Computed values

r²SCAN predicts that Sr2Au3Al5 in Ibam has a DOS at EF of 0.39 per eV per atom. r²SCAN+rVV10 gives Ba2UNpS6 in P2_1/c a calculated minimum direct energy gap of 0.32 eV and a calculated band gap with SOC of 0.11 eV. r²SCAN predicts that HfNb3Fe8 in P3m1 (remark: metallic, and in good metals electrons carry most of the heat) has a bulk modulus divided by modulus of rigidity of 1.80, a speed of sound (longitudinal) of 5.69 km s⁻¹, a shear wave velocity of 3.21 km s⁻¹, a vm of 3.57 km s⁻¹, a θ_Debye of 442 K and a minimum lattice thermal conductivity of 1.2 W m⁻¹ K⁻¹. r²SCAN gives Ba7Sr5W4N16 in P2_1 a distance to the convex hull of 0.0 meV/atom, a cohesive energy (E_coh) of 5.30 eV per atom, a mass density of 6.09 g/cm^3 and a formation energy E_f calculated with spin–orbit coupling (SOC) of -1.177 eV per atom.